DFT results

When a (11-20)-oriented trigonal copper indium oxide surface (space group P3m1) (film thickness 8.6 Å) is calculated with revPBE+D3(BJ), the DOS within ~0.2 eV of EF is 0.579 states/eV per atom.